## C2H5 adlayer on Al-terminated tetragonal D0₂₃ ZrAl3(110), 1.47 nm² cell
rev-vdW-DF2 results
remark: the surface itself rearranges
electron work function at a surface coverage of 8.2 nm⁻²: 4.31 eV
average net Bader charge on each adsorbate at 8.2 nm^-2: -0.70 e

## Rh(111) slab, initially bare, with N surface coverage of 5.4 atoms per square nanometre, 0.75 nm² cell
RPBE//r2SCAN+rVV10 results
remark: r2SCAN+rVV10 missed its lab check on level shifts; r2SCAN+rVV10's magnetism here may be an artefact
electron work function: 5.49 eV
work function change relative to the unmodified surface: 0.50 eV

## restructured form of adsorbate-free C54-TiSi2(001) after adsorbing 0.6 Br per nm², 1.57 nm² cell
rev-vdW-DF2//r2SCAN+rVV10 results
remark: a rebuilt layer, which a real surface needn't reach
electron work function: 4.67 eV
work function change relative to the unmodified surface: 0.08 eV

## an adlayer of Cp on Ir(100), 1.86 nm² cell
rev-vdW-DF2 results
electron work function at a surface coverage of 2.1 nm⁻²: 4.05 eV
average net Bader charge on each adsorbate at 2.1 nm^-2: -0.24 e
electron work function at a surface coverage of 2.7 nm⁻²: 3.85 eV
average net Bader charge on each adsorbate at 2.7 nm^-2: -0.28 e
electron work function at a surface coverage of 3.2 nm⁻²: 3.73 eV
average net Bader charge on each adsorbate at 3.2 nm^-2: -0.32 e

## CoSi2(111) with Si–Co–Si trilayer termination and 12.8 Cl atoms nm⁻² adsorbed on the initially clean surface, 1.10 nm² cell
RPBE//r2SCAN+rVV10 results
remark: a rebuilt layer, which a real surface needn't reach
electron work function: 5.15 eV
work function change relative to the unmodified surface: 0.10 eV